Formula & Symmetry & System & Theory & Result \\
\hline
lithium hexafluorohafnate & P3̄1m, #162 & - & G0W0+BSE & binding energy E_bind of the lowest momentum-direct exciton 3.282 eV; E_opt (first bright exciton) 9.554 eV; real part of the complex refractive index at 589 nm with excitonic effects 1.501 \\
AlB₄N₅ & I4̄m2, #119 & - & HSE06+BSE & binding energy E_bind of the lowest momentum-direct exciton 0.383 eV; real part of the complex refractive index at 589 nm with excitonic effects 2.150 \\
SiCl4 & I-43m & at 2 GPa & G0W0+BSE & binding energy E_bind of the lowest momentum-direct exciton 2.220 eV; E_opt (first bright exciton) 8.091 eV; real part of the complex refractive index at 589 nm with excitonic effects 1.657 \\
C₄H₄S₂ & P2₁, #4 & - & HSE06+BSE & binding energy E_bind of the lowest momentum-direct exciton 2.291 eV; E_opt (first bright exciton) 1.942 eV \\
MgVO3 & Cmcm & -3% biaxial strain in the (010) plane & HSE06+BSE & binding energy E_bind of the lowest momentum-direct exciton 3.202 eV; E_opt (first bright exciton) 2.727 eV \\
CsHgN₃O₆ & R3, #146 & - & HSE06+BSE & binding energy E_bind of the lowest momentum-direct exciton 1.789 eV; E_opt (first bright exciton) 2.936 eV \\
C2H3CuClN & P21/m & - & HSE06+BSE & binding energy E_bind of the lowest momentum-direct exciton 1.636 eV; E_opt (first bright exciton) 2.454 eV; threshold energy for strong absorption (10 per micrometer) 2.786 eV \\
C₆H₅AsO₃ & P2₁/m, #11 & 1 GPa & HSE06+BSE & binding energy E_bind of the lowest momentum-direct exciton 1.110 eV; E_opt (first bright exciton) 2.208 eV \\